Q: What does DFT-r2SCAN give for ScMg2Ir (space group Cmcm)?
A: The nearest-neighbour Sc–Ir distance is 2.68 angstrom and the nearest-neighbour Mg–Ir distance is 2.74 angstrom.

Q: What does r2SCAN+rVV10 give for SrIn2SnBi2 (space group Pmc21)?
A: The tin 5p band centre (filled states only, Fermi level at zero) is -2.77 eV, the number of electrons in occupied 6s states per Bi atom is 1.8, the bismuth 6s band centre (filled states only, Fermi level at zero) is -10.97 eV, the number of electrons in occupied 6p states per Bi atom is 3.5 and the bismuth 6p band centre (filled states only, Fermi level at zero) is -2.69 eV.

Q: What does r2SCAN+rVV10 give for triclinic C9H10BrNO4S (space group P-1)?
A: The mean net atomic charge of C from Bader analysis is 0.24 e, the mean net atomic charge of H from Bader analysis is 0.13 e, the mean net atomic charge of O from Bader analysis is -1.30 e, the mean net atomic charge of N from Bader analysis is -1.42 e, the mean net atomic charge of S from Bader analysis is 3.21 e and the mean net atomic charge of Br from Bader analysis is -0.10 e.

Q: What does DFT-r2SCAN give for monoclinic Y-Pt-Ga compound Y2Pt2Ga (space group C2/c)?
A: The unscreened Drude plasma energy is 3.09 eV, the minimum Drude plasma frequency over polarization directions is 2.47 eV, the lowest bulk plasmon energy is 12.97 eV, the plasmonic figure of merit −ε′/ε″ at 633 nm is 0.29, the solar absorptance α_s (opaque) is 42 % and the visible light transmission (VLT) through a 10 nm film is 33 %.